| Formula | Space group | Case | Method | Result |
|---|---|---|---|---|
| Ba2Nb5O9 | P4/mmm | Ba-site Sc, sublattice concentration 1/4 | MS-PBEl | average DOS within approximately ±0.4 eV of the Fermi level 0.205 states/eV per atom |
| CLa5Se4 | I4 | Se-site S, sublattice concentration 1/12 | DFT-r2SCAN | cell length a 9.461 Å; lattice constant c 6.035 Å; mean dopant-site bond length (CN = 6) 3.000 Å; relative variation of the volume per atom -0.733 % |
| K2LiAlH6 | Fm-3m | neutral H vacancy, 40-atom cell | DFT-r2SCAN | calculated width of the largest electronic gap close to EF 1.727 eV; calculated energy gap between occupied and unoccupied states 0.880 eV |
| S5TeZn6 | C2 | (1 0 0) surface, 5.8 Å thin film | r²SCAN+D3(BJ)-ATM | surface energy 0.67 J/m² |